Computed values

| formula | symmetry | theory | remark | energy of the lowest plasmon for the best-conducting or the mean polarisation [eV] |
|---|---|---|---|---|
| PbBi2Te2 | R-3m, #166 | r2SCAN+rVV10, for the best-conducting or the mean polarisation | above a zero of ε1 at 5.71 eV that is too damped to count | 15.94 |